Calculated properties

With DFT (PBE), we obtain for Ga3GdO6 [Cm] ((001)-plane biaxial strain: +2.4%) a longest distance from O to its first shell of neighbours of 2.333 Å and a strain normal to the (001) plane of -1.358 %. Calculations on ordered Hf0.5Zr0.5O2 [Pmmn] ((001)-plane biaxial strain: +1.5%) with r2SCAN meta-GGA yield a longest distance from O to its first shell of neighbours of 2.085 Å and a strain normal to the (001) plane of -0.585 %. Calculations on InGa3O6 [Cm] (+1.2% biaxial strain in the (100) plane) with DFT (PBE) yield a longest distance from O to its first shell of neighbours of 2.185 Å and a strain normal to the (100) plane of -1.856 %. With DFT (PBEsol), we obtain for SiWO5 [Pm] (+1.5% biaxial strain in the (001) plane) a longest distance from O to its first shell of neighbours of 1.882 Å and a strain normal to the (001) plane of -0.522 %. With DFT (PBE), we obtain for O5SnW [Pm] (under an applied pressure of 12 GPa) a longest distance from O to its first shell of neighbours of 2.150 Å and a change in volume of -10.28 %. With PBE+D3(BJ), we obtain for chromium trioxide (CrO3) [Ama2] (uniaxially strained by +0.75% along [001]) a longest distance from O to its first shell of neighbours of 1.756 Å and a mean transverse strain of -0.198 %. Calculations on TiMoN2O2 [C2/m] (-1% biaxial strain in the (010) plane) with DFT (PBEsol) yield a longest distance from O to its first shell of neighbours of 1.908 Å and a strain normal to the (010) plane of 0.638 %. Calculations on K2Mn2O3 [P21/c] ((100)-plane biaxial strain: -1.5%) with DFT (PBE) yield a longest distance from O to its first shell of neighbours of 2.143 Å and a strain normal to the (100) plane of 1.592 %. With r2SCAN meta-GGA, we obtain for ScPb2NbO6 [Pmm2] a longest distance from O to its first shell of neighbours of 2.282 Å. Calculations on potassium chromite (KCrO2) [C2/m] ((100)-plane biaxial strain: -1%) with DFT (PBEsol) yield a longest distance from O to its first shell of neighbours of 2.021 Å and a strain normal to the (100) plane of 0.855 %. With DFT (PBEsol), we obtain for NbO5Ta [Pmc21] (uniaxially strained by -3% along [100]) a longest distance from O to its first shell of neighbours of 2.129 Å and a mean transverse strain of 0.596 %. With DFT (PBEsol), we obtain for thenardite (sodium sulphate) ((001)-plane biaxial strain: +4.5%) a longest distance from O to its first shell of neighbours of 1.497 Å and a strain normal to the (001) plane of -1.865 %. Calculations on Hf2KO6Sc [Amm2] with r2SCAN meta-GGA yield a longest distance from O to its first shell of neighbours of 2.230 Å. Calculations on ZnI2O6 [P21] (+0.75% biaxial strain in the (001) plane) with r2SCAN meta-GGA yield a longest distance from O to its first shell of neighbours of 2.077 Å and a strain normal to the (001) plane of -0.547 %. Calculations on IrO5W [Amm2] with r2SCAN meta-GGA yield a longest distance from O to its first shell of neighbours of 2.074 Å. Calculations on SrPbZr2O6 [Pmm2] (+1.5% uniaxial strain along [010]) with DFT (PBEsol) yield a longest distance from O to its first shell of neighbours of 2.207 Å and a mean transverse strain of -0.399 %.